Computed values

- Ca$_{2}$Ir$_{2}$Ge$_{2}$C in C2/m: r²SCAN small-sphere absorption in water over the 400–700 nm range 16 μm²/μm³, small-sphere absorption in water over the 700–1350 nm range 7.7 μm²/μm³
- Ba$_{4}$IrIn intermetallic in C2/c: r²SCAN net spin magnetic moment including spin–orbit interaction 0.10 μB per formula unit
- Mn$_{3}$Te$_{2}$Se$_{4}$ in P3m1: r2SCAN+rVV10 V/N 23 Å³/atom
- BaAuZn3 in I4mm: r²SCAN wavelength at the reflectance minimum 420 nm, reflectance R(λ$_{dip}$) 53 %
- C10H16Cu3N10Zn in P-1: r2SCAN+rVV10 elastic constant C$_{11}$ 44.3 GPa, elastic constant C$_{12}$ 15.9 GPa, elastic constant C$_{13}$ 21.6 GPa, elastic constant C$_{22}$ 19.5 GPa, elastic constant C$_{23}$ 14.9 GPa, elastic constant C$_{33}$ 45.6 GPa
- Cs3AuO in P63/mmc: r2SCAN+rVV10 elastic constant C$_{11}$ 29.1 GPa, elastic constant C$_{12}$ 9.8 GPa, elastic constant C$_{13}$ 5.2 GPa, elastic constant C$_{33}$ 31.3 GPa, elastic constant C$_{44}$ 1.3 GPa
- BaMg$_{2}$RhGa intermetallic in P4/mmm: r²SCAN Rh–Ga nearest-neighbor distance 2.43 Å, Mg–Rh nearest-neighbor distance 2.53 Å, Ba–Mg nearest-neighbor distance 3.51 Å
- Y$_{6}$PtP$_{2}$S$_{3}$ in C2/m: r²SCAN E$_{f}$ -2.0 eV per atom
- MnFe2Ni in I4/mmm: r²SCAN avg. Im ε$_{inter}$ for λ from 800 to 2500 nm 29
- cesium strontium bromide CsSr$_{2}$Br$_{5}$ in Immm: r2SCAN+rVV10 ratio of bulk modulus to shear modulus 2.02, longitudinal speed of sound 2.97 km/s, speed of sound (transverse waves) 1.62 km/s, average sound velocity 1.81 km/s, Debye temperature θ$_{D}$ 164 K, κ$_{min}$ 0.32 W/mK
- Ca$_{5}$TiSn$_{4}$(BO$_{3}$)$_{10}$ in P$\bar{1}$: r2SCAN shifted to the HSE06 gap refractive index at 589 nm in a direction 29° from the b axis 1.71, n (λ = 589 nm, E nearly ⊥ bc) 1.80, principal refractive index at 589 nm (axis inclined 36° to c) 1.80
- strontium iridium oxide Sr$_{2}$IrO$_{3}$ in Immm: r²SCAN ε$_{2}$^inter(0.5 eV) 0.27, ε$_{2}$^inter(0.75 eV) 0.89, ε$_{2}$^inter(1 eV) 0.60, ε$_{2}$^inter(1.25 eV) 0.46, ε$_{2}$^inter(1.5 eV) 0.46, ε$_{2}$^inter(2 eV) 2.2